DFT results

Zr2FeIn (P4/mmm); r2SCAN; μ0M: 0.14 T; spin polarization at EF: 32 %
BaO2 (No. 62); r2SCAN shifted to the HSE06 gap; photon energy hν at the 1 per micron onset of direct absorption: 5.54 eV; calculated excess of the optical onset over the energy gap: 0.42 eV; photon energy hν at the 10 per micron onset of direct absorption: 5.70 eV; direct absorption coefficient at 589 nm: 0.00 per μm; ideal solar cell efficiency for a 0.5 μm thick absorber with direct absorption only: 0.0 %
YCo2GeP (No. 107); HSE06; maximum absolute site-projected moment within Co spheres: 1.01 Bohr magnetons
Ca2Ir2Al3 (No. 12); r2SCAN; electric field gradient Vzz at Ca: -4.36 ×10²¹ V/m²; quadrupole asymmetry parameter for calcium: 0.32; absolute value of the nuclear quadrupole coupling constant of calcium: 4.30 MHz; highest NQR transition frequency for Ca: 0.912 MHz